Computed values

Task: estimate the RPBE result for a (116)-oriented surface of tetragonal Ca2GaP3Pt7 (I-4m2, tetragonal).
Answer: DFT-RPBE adsorption energy Ead of molecularly adsorbed O2 -1.05 eV

Task: estimate the RPBE result for the (001) surface of epsilon-Cu3Sn (Pmmn).
Answer: DFT-RPBE adsorption energy Ead of molecularly adsorbed O2 -0.29 eV

Task: estimate the RPBE result for a (0001)-oriented surface of trigonal Be2Pt3 (P-3m1, trigonal).
Answer: DFT-RPBE adsorption energy Ead of molecularly adsorbed O2 -1.06 eV

Q: What does RPBE give for a (111)-oriented surface of L12 Pd3Y (Pm-3m, cubic)?
A: The DFT-RPBE adsorption energy Ead of molecularly adsorbed O2 is -1.55 eV.

Q: What does RPBE give for a (001)-oriented surface of tetragonal As2CuGe (I-42d, tetragonal)?
A: The DFT-RPBE adsorption energy Ead of molecularly adsorbed O2 is -0.78 eV.

Q: What does RPBE give for a (010)-oriented surface of orthorhombic BPd3 (Pnma, orthorhombic)?
A: The DFT-RPBE adsorption energy Ead of molecularly adsorbed O2 is -0.85 eV.

Task: estimate the RPBE result for a (301)-oriented surface of tetragonal AlAu2Pd6 (P42/mnm, tetragonal).
Answer: DFT-RPBE adsorption energy Ead of molecularly adsorbed O2 -0.64 eV

Q: What does RPBE give for a (001)-oriented surface of monoclinic Pd9Te4 (P21/c, monoclinic)?
A: The DFT-RPBE adsorption energy Ead of molecularly adsorbed O2 is -0.25 eV.

Task: estimate the RPBE result for a (112)-oriented surface of orthorhombic As4Ca3Pd4 (Pmmm, orthorhombic).
Answer: DFT-RPBE adsorption energy Ead of molecularly adsorbed O2 -1.78 eV

Task: estimate the RPBE result for a (100)-oriented surface of monoclinic Ca2Ge3Pt9 (C2/c, monoclinic).
Answer: DFT-RPBE adsorption energy Ead of molecularly adsorbed O2 -1.33 eV

Q: What does RPBE give for a (100)-oriented surface of monoclinic B2Pd5 (C2/c, monoclinic)?
A: The DFT-RPBE adsorption energy Ead of molecularly adsorbed O2 is -1.04 eV.